DFT results

BiHP4O12 in P-1, No. 2 by r2SCAN shifted to the HSE06 gap -> refractive index at long wavelengths 1.68, electronic permittivity 2.82, refractive index at 589 nm 1.70, birefringence at long wavelengths 0.038, birefringence at 589 nm 0.039, Abbe number 54
V2O5 (vanadia) in Pnma, No. 62 by r2SCAN+rVV10 shifted to the HSE06 gap -> refractive index at long wavelengths 2.06, electronic permittivity 4.26, refractive index at 589 nm 2.14, birefringence at long wavelengths 0.043, birefringence at 589 nm 0.032, Abbe number 19 [experiment: V2O5 (Pmmn): refractive index = 2.42, electronic permittivity = 4]
Zr2AtBr5 in Amm2 by r2SCAN+rVV10 shifted to the HSE06 gap -> refractive index at long wavelengths 2.88, electronic permittivity 8.31, birefringence at long wavelengths 1.932, birefringence at 589 nm 1.460, onset of direct absorption at 1 per μm 1.09 eV, calculated onset above band gap 0.29 eV
TiTaO4 in Pc, No. 7 by r2SCAN+U shifted to the HSE06 gap -> refractive index at long wavelengths 2.22, electronic permittivity 4.94, refractive index at 589 nm 2.35, birefringence at long wavelengths 0.090, birefringence at 589 nm 0.121, onset of direct absorption at 1 per μm 2.51 eV